inverse spinel zinc orthostannate in P4₁22, no. 91, Cᵢ center
functional: DD-RSH-CAM
nearest-neighbour distance d_NN of C (neighbour: O), charge +4: 1.27 Å
nearest-neighbour distance d_NN of C (neighbour: O), charge +2: 1.27 Å
nearest-neighbour distance d_NN of C (neighbour: O), charge 0: 1.23 Å